First-principles data

Q: What does r2SCAN-D4//ωB97X-D3(BJ) give for the gas-phase dissociative electron attachment e⁻ + GeFBr → GeBr + F⁻ (remark: not checked against measurements)?
A: The Eth (thermochemical, 0 K) is 2.10 eV.

Q: What does RPBE on rescaled rev-vdW-DF2 geometries give for the In_W defect 5.1 Å beneath the Si-terminated surface of tetragonal WSi₂(112) (remark: the same calculation in rev-vdW-DF2 missed its lab check on pure metals)?
A: The ΔE_sub (In from InH₃(g) − 3/2 H₂(g), W to W(s)) is 2.44 eV.

Q: What does RPBE on rescaled r2SCAN geometries give for Br in an interstitial position in Ir (iridium) in Fm3̄m, #225 (lowest-energy site, Br coordinated by 4 Ir, relative to gas-phase Br₂) (remark: not checked against measurements; the small cell strains the interstitial, raising its energy)?
A: The dissolution energy neglecting zero-point vibrations is 10.74 eV and the dissolution energy with r2SCAN zero-point correction is 10.80 eV.

Q: What does HSE06 give for substitutional Cu on the In site in freestanding InSe monolayer (remark: not checked against measurements)?
A: The formation energy when neutral (from fcc Cu and solid In) is 1.49 eV.

Task: estimate the HSE06 on r2SCAN geometries result for InGaZnO₄ (space group R3m) doped with 1.4×10²¹ cm⁻³ Sb on 11.1% of the In sites (ordered uncharged dopants in a crystal with separate gallium and zinc layers, r2SCAN-optimized lattice of the undoped material, spin-orbit effects ignored) (remark: not checked against measurements; the conduction band edge is ill-defined).
Answer: doping-induced shift of the lowest level of the split conduction band edge -1.284 eV, spectral weight carried by the lowest level arising from the conduction-band-edge splitting 43 %, energy shift on doping of the second-lowest component of the split conduction band minimum 0.665 eV and spectral weight (split conduction band edge, 2nd-lowest level) 56 %

Task: estimate the optB88-vdW//rev-vdW-DF2 result for H atom transfer from adsorbed C₂H₅ to the Al-terminated Al₃Ti(110) surface, leaving C₂H₄* (remark: not checked against measurements).
Answer: energy change of the surface reaction, each species adsorbed on its own 0.56 eV

Q: What does transition-state theory on r2SCAN+rVV10 give for the reaction W(CO)6 → W(CO)5* + CO at a full inhibitor layer of (dimethylamino)trimethylsilane (bound by SiMe3(NMe2) + H* → SiC3H9* + C2H7N; 2.7 per nm²) on amorphous Al2O3 with 7.2 OH per nm² (1.11 nm² cell, gas at 10 Pa) (remark: not checked against measurements; one patch of a glass that a learned potential made; the slab has a lower form; with estimated vibrations)?
A: The Arrhenius activation energy of the reaction from the adsorbed state at 250 °C is 2.86 eV, the log10 of the attempt frequency for reaction from the adsorbed state in s⁻¹ at 250 °C is 12.1, the log10 of the forward rate constant from the adsorbed state (s⁻¹) at 250 °C is -15.4, the log10 of the reverse rate constant in s⁻¹ at 250 °C is 9.9 and the log10 of the reaction probability at 250 °C is -27.0.

Task: estimate the HSE06 on r2SCAN geometries result for sulfur-doped SnO₂ (space group P42/mnm) with 3.12% of the oxygen substituted (1.7×10²¹ dopant atoms/cm³) (periodic array of neutral dopants, at the undoped r2SCAN lattice, site symmetry m, no spin-orbit coupling) (remark: not checked against measurements; another form is close in energy, and other methods may prefer it; other states lie between the host-like edges).
Answer: calculated gap between occupied and unoccupied bands of the doped supercell at the sampled k-points 2.353 eV